* Mg2Pb3S3Se2 (space group C2/m), As substituting for S (next to 3 Mg and 3 Pb), 1 in 9: vdW-DF-cx (remark: doubtful: it includes the strain energy of another functional's geometry) energy of substitution 2.47 eV
* Ca4GaSb (space group P4/mmm), Ga_Sb^{0} defect, calculated in a cell of 24 atoms: SG4 average DOS within approximately ±0.4 eV of the Fermi level 0.659 states/eV per atom